First-principles data

MgB7 (magnesium heptaboride) (Imma, orthorhombic) was studied in r2SCAN+rVV10, where its ΔEf equals -0.16 eV atom⁻¹. Within the Bethe-Salpeter equation (on r2SCAN's bands), NdYIn2O6 (P31m, trigonal) (gap: G0W0) is found to have a S1 exciton binding energy (BSE) of 0.330 eV, an E(first bright exciton) − E(S1) of 0.000 meV, an energy difference ΔE between the first non-dark singlet state and the lowest singlet state of 0.000 meV, a total oscillator strength f_tot of the first bright exciton of 0.28 per nm³, a lowest bright exciton oscillator strength for optimally polarised light of 0.4 per nm³ and a singlet–triplet energy gap ΔEST of 31.1 meV. Within r²SCAN, Cu3RuO6 (R-3) is found to have a maximum local magnetic moment of 1.20 μB, a saturation magnetic polarisation Js of 0.12 T, a magnitude of the spin polarization at the Fermi level of 93 % and a lowest energy among non-FM spin configurations, referenced to FM of 33 meV per magnetic atom. Within G0W0@r2SCAN (with r2SCAN's spin-orbit coupling added), Cd3Te2S (P31m, trigonal) is found to have a calculated spin-orbit-corrected G0W0 minimum direct gap of 1.18 eV and a smallest vertical gap minus band gap by single-shot GW including spin-orbit effects of 0.00 eV. V2SiO4 (Fd-3m, cubic) (temperature: 300) was studied in r2SCAN+U, where its relative weight of four-phonon processes in the scattering of heat-conducting phonons at 300 K (r2SCAN+U Boltzmann transport) equals 8.5 % and its Λ50 (r2SCAN+U phonon BTE, 300 K) equals 90.4 nm. Sc3SbTe2 (Immm, orthorhombic) was studied in G0W0@r2SCAN, where its G0W0 electron lifetime at 2 eV equals 1.5 fs, its electron λ_inel (2 eV, G₀W₀) equals 0.5 nm, its electron λ_inel (5 eV, G₀W₀) equals 0.8 nm, its G0W0 hole lifetime at 2 eV equals 11.7 fs and its inelastic scattering length of holes at 2 eV in the G0W0 approximation equals 5.0 nm. InGaS2 (Pnma, orthorhombic) (temperature: 300) was studied in r2SCAN+rVV10, where its c-axis lattice thermal conductivity at 300 K from the Boltzmann transport equation with r2SCAN equals 4.96 W/m·K. Within TASK, TiSeS2 (P2_1/m, monoclinic) is found to have a calculated min. direct gap minus Eg (TASK mGGA) of 0.12 eV. Within HSE, Pb4MgSe5 (I4) is found to have a calculated band gap of 1.31 eV. Cs2K5GaAs2 (C2/m, monoclinic) (wavelength: 555, thickness: 200) was studied in r²SCAN, where its minimum plasma frequency over polarization directions equals 0.23 eV, its second-highest principal plasma energy divided by the highest equals 0.98, its photon-energy span of the optically clear window above the lowest-lying plasmon mode equals 0.35 eV, its reflectivity R(λ = 555 nm) equals 8 %, its −ε′/ε″ (555 nm) equals 0.00 and its lightness L* equals 33. AgZnSe2 (P-4m2, tetragonal) was studied in r²SCAN, where its volume equals 24.1 A^3/atom. Within r²SCAN, Sr2PbTiO6 (211) (P2_1/c, monoclinic) is found to have a γ_surf of 1.06 J/m².